- tetragonal CaCo4In6 (No. 121), (001) surface, 9.5 Å slab: r2SCAN meta-GGA average nearest-neighbor distance 2.605 Å, slab thickness d between the centres of the outermost atoms 9.157 Å, minimum interatomic distance 2.313 Å
- tetragonal IrTa4 (No. 87), (100) surface, 10.7 Å slab: r2SCAN meta-GGA average nearest-neighbor distance 2.730 Å, slab thickness d between the centres of the outermost atoms 9.774 Å, minimum interatomic distance 2.671 Å
- tetragonal Bi2CuO4 (copper bismuth oxide) (No. 139), (100) surface, 7.8 Å slab: r2SCAN meta-GGA average nearest-neighbor distance 2.056 Å, slab thickness d between the centres of the outermost atoms 5.900 Å, minimum interatomic distance 1.839 Å
- AuCu3-type uranium trialuminide, (111) surface, 12.2 Å slab: DFT (PBEsol) (remark: not the ground state; doubtful) average nearest-neighbor distance 2.908 Å, slab thickness d between the centres of the outermost atoms 9.659 Å, minimum interatomic distance 2.815 Å
- monoclinic Nb5V (No. 12), (100) surface, 14.5 Å slab: r2SCAN meta-GGA average nearest-neighbor distance 2.718 Å, slab thickness d between the centres of the outermost atoms 12.70 Å, minimum interatomic distance 2.617 Å
- BeAg2SnS4 (I-4), (100) surface, 8.4 Å film: HSE06 hybrid DFT average nearest-neighbor distance 2.209 Å, slab thickness d between the centres of the outermost atoms 9.093 Å, minimum interatomic distance 1.975 Å
- W2IrPt (P4/mmm), (110) surface, 9.6 Å film: r2SCAN meta-GGA average nearest-neighbor distance 2.677 Å, slab thickness d between the centres of the outermost atoms 7.617 Å, minimum interatomic distance 2.634 Å
- rhombohedral Co3Zn (No. 166), (11-20) surface, 5.0 Å slab: DFT (PBEsol) average nearest-neighbor distance 2.368 Å, slab thickness d between the centres of the outermost atoms 4.100 Å, minimum interatomic distance 2.320 Å
- hexagonal InLaRu (No. 189), (10-10) surface, 6.4 Å slab: r2SCAN meta-GGA average nearest-neighbor distance 2.592 Å, slab thickness d between the centres of the outermost atoms 5.181 Å, minimum interatomic distance 2.328 Å
- orthorhombic Au6MgPd (No. 69), (110) surface, 11.7 Å slab: r2SCAN meta-GGA average nearest-neighbor distance 2.839 Å, slab thickness d between the centres of the outermost atoms 9.463 Å, minimum interatomic distance 2.770 Å
- trigonal C4HfSiZr2 (No. 156), (11-20) surface, 5.2 Å slab: HSE06 hybrid DFT average nearest-neighbor distance 1.959 Å, slab thickness d between the centres of the outermost atoms 3.724 Å, minimum interatomic distance 1.695 Å
- monoclinic O3Sr2Zn (No. 15), (001) surface, 17.7 Å slab: HSE06 hybrid DFT average nearest-neighbor distance 2.105 Å, slab thickness d between the centres of the outermost atoms 16.85 Å, minimum interatomic distance 1.897 Å